Computed values

[r²SCAN+rVV10] Ni(001) on LaInO3(100): interfacial separation = 1.50 Å
[r²SCAN+rVV10 with HSE06 band edges] tetragonal InGaAs2(112) [zincblende (110)] deposited on tetragonal HgCdTe2(100) [zincblende (110)]: valence-band edge of the film above that of the substrate = 0.30 eV, conduction-band edge of the film above that of the substrate = 0.43 eV
[DFT-r2SCAN] Sc3CoC4/3C-SiC(100) interface: interfacial energy = 1.55 J m-2
[r²SCAN with HSE06 band edges] ZrB2 on BP(110) (remark: this method failed a lab check: a barrier's change between two contacts on one III–V crystal; this method failed a lab check: a barrier's change between two nitrides or other such compounds on Si or Ge): n-type Schottky barrier height = 1.28 eV, p-type Schottky barrier height = 0.67 eV
[DFT-r2SCAN] crystalline HfTaN2 on a-Al2O3 (remark: a learned potential made the glass; this method failed its lab check): WF_eff = 4.569 eV
[r²SCAN+rVV10 with HSE06 band edges] B1 MgO(100) with a hexagonal ScTe(10-11) overlayer (remark: this method failed a lab check: a barrier's change between two metals on one substrate): n-type Schottky barrier height = 1.86 eV, p-type Schottky barrier height = 4.84 eV
[r²SCAN+rVV10 with HSE06 band edges] NbS2/1L phosphorene (remark: this method failed a lab check: a barrier's change between two contacts, against spectra): n-type Schottky barrier height = 1.367 eV, p-type Schottky barrier height = 0.15 eV
[r²SCAN+rVV10 with HSE06 band edges] orthorhombic Bi2SiO5(110) deposited on orthorhombic La2TiO5(001): valence-band edge of the film above that of the substrate = 0.74 eV
[HSE06 + SOC] junction between ZnO and Mg0.0625Cd0.25Zn0.6875O (substrate: ZnO(0001)) (remark: this method failed a lab check: barrier for holes): valence-band edge of the first layer above that of the second layer = -0.043 eV
[r²SCAN+rVV10] hexagonal AuSn(10-11)/tetragonal Ba2HfS4(001): shortest interatomic distance across the interface = 2.50 Å, dipole-induced potential shift at the interface = 1.49 eV
[DFT-r2SCAN] ZrSi2 on AlGaN2(000-1): interfacial energy = 0.50 J m-2
[HSE06 + SOC] junction between In0.625Al0.375As0.3125P0.6875 and Ga0.6875In0.3125As (substrate: GaAs(001)): conduction-band edge of the second layer above that of the first layer = -0.499 eV, valence-band edge of the first layer above that of the second layer = -0.521 eV, calculated band gap of the first layer = 1.898 eV, calculated band gap of the second layer = 0.878 eV
[r²SCAN+rVV10 with HSE06 band edges] tetragonal CuGaSe2(110) deposited on cubic GaAs(110): valence-band edge of the film above that of the substrate = -0.31 eV
[r²SCAN with HSE06 band edges] CuGa2/AlGaSb2(001) interface (remark: this method failed its lab check): n-type Schottky barrier height = 0.59 eV, p-type Schottky barrier height = 0.26 eV
[r²SCAN+rVV10] cubic Ge(110)/monoclinic ScAl3N4(010) [wurtzite (11-20)]: interface separation energy = 1.47 J m-2, shortest interatomic distance across the interface = 1.92 Å, dipole-induced potential shift at the interface = 1.68 eV
[r²SCAN+rVV10] P-6m2 MoP(10-11) on Fm-3m Al(111): interface separation energy = 3.10 J m-2, shortest interatomic distance across the interface = 2.48 Å, contact potential difference Φ(film) − Φ(substrate) = 0.21 eV
[r²SCAN+rVV10] La(001) on diamond-type C(001) (remark: this method failed its lab check): work of interfacial separation per unit area = 3.41 J m-2, effective work of adhesion min(W_sep, 2γ_metal) = 1.68 J m-2, Young contact angle θY = 0 deg; vs expt.: La on C (graphite): work of adhesion = 1.22 J/m² (1173 K, liquid metal, contact angle)
[DFT-r2SCAN] MgCu2/AlSb(001) interface: interfacial energy = 0.74 J m-2
[r²SCAN with HSE06 band edges] RhPb2 on GaSb(110) (remark: this method failed its lab check): n-type Schottky barrier height = 0.34 eV, p-type Schottky barrier height = 0.19 eV
[r²SCAN+rVV10] monolayer WSe2 on ZrN(100): unrelaxed separation energy per unit area = 0.882 J m-2, interfacial spacing = 3.03 Å, contact work function = 2.206 eV, sheet-induced vacuum level shift = 1.553 eV
[r²SCAN+rVV10] orthorhombic PtSi(100)/cubic AlP(110) (remark: this method failed a lab check: work of separation): interface separation energy = 1.51 J m-2
[r²SCAN+rVV10] cubic SrTiO3(110)/α-CaF2(110): interface separation energy = 0.94 J m-2, shortest interatomic distance across the interface = 2.25 Å, dipole-induced potential shift at the interface = 1.68 eV
[r²SCAN+rVV10] trigonal HfTe2(0001)/hexagonal Mg(0001): interface separation energy = 0.51 J m-2, shortest interatomic distance across the interface = 2.92 Å, contact potential difference Φ(film) − Φ(substrate) = 0.98 eV
[r²SCAN+rVV10] Pd(001) on YTaO4(010) (M′-fergusonite structure) (remark: this method failed a lab check: a work of adhesion's change between two substrates): work of interfacial separation per unit area = 0.92 J m-2, effective work of adhesion min(W_sep, 2γ_metal) = 0.92 J m-2, Young contact angle θY = 124 deg
[DFT-r2SCAN] AuGa on 6H-SiC(000-1): interfacial energy = 1.55 J m-2
[DFT-r2SCAN] N replacing Si at the interface between Si(110) and SiO2, abrupt interface structure, 1.59×10¹⁴/cm² (remark: another sort of site lies lower; energies inside the oxide are probably several eV too high; an idealized interface; this method failed its lab check): relative energy E_rel on an interior Si lattice site (main interface site taken as zero) = 2.19 eV, relative energy of an interstitial in bulk silicon (main interface site as zero) = 1.90 eV, substitutional impurity energy in the fifth atomic plane of silicon, referenced to the principal interfacial site = 2.16 eV, E(Si site, 3rd atomic layer of Si) − E(main interface site) = 2.00 eV, energy with respect to the main interfacial site when replacing Si in the first atomic layer of silicon = 0.00 eV, energy at the Si site in bulk SiO2 relative to the main interface site = 12.86 eV
[DFT-r2SCAN] LaGe/CdTe(110) interface: interfacial energy = -0.85 J m-2
[r²SCAN+rVV10 with HSE06 band edges] Rh(111) on Y2SiO5(−111): n-type Schottky barrier height = 3.19 eV
[r²SCAN+rVV10 with HSE06 band edges] tetragonal MgF2(110) deposited on rhombohedral NaTmS2(0001) (remark: 4f levels left out): valence-band edge of the film above that of the substrate = -7.76 eV, conduction-band edge of the film above that of the substrate = -1.29 eV
[DFT-r2SCAN] ZrAg on SiGe(110): interfacial energy = -0.31 J m-2
[r²SCAN+rVV10] monoclinic LuNbO4(010)/rhombohedral Bi2Se3(0001): interface separation energy = 0.30 J m-2, shortest interatomic distance across the interface = 3.09 Å, dipole-induced potential shift at the interface = 0.07 eV
[r²SCAN+rVV10 with HSE06 band edges] Ga(010) on TiO2(101) (anatase structure): n-type Schottky barrier height = 0.13 eV